Computed values

GeO6Se2 (P2_1/c, #14), point defect Al_Ge; r2SCAN with HSE06 band edges; emission bandwidth at room temperature for electron capture by a center of charge 0 0.67 eV
HgMg4S5 (R3m, #160), point defect Mg_Hg, in the growth that favours it most; r2SCAN with HSE06 band edges (remark: Its formation energy is below zero at every Fermi level, so either the crystal takes up this defect in bulk, or a competing phase that would limit it isn't listed); formation energy with the Fermi level at midgap -0.15 eV
monoclinic HfO2 (P21/c), vacancy of Hf next to a vacancy of O; hybrid DFT (HSE06) (remark: v_Hf–v_O(-4) may not be converged; v_Hf(-4) may not be converged); pair binding energy (n-type limit, E_F = E_c, isolated defects minus complex) -0.10 eV
Cu2GeHgS2Se2 (C2, #5), point defect V_Cu, in the growth that favours it most; r2SCAN with HSE06 band edges; formation energy with the Fermi level at midgap 0.45 eV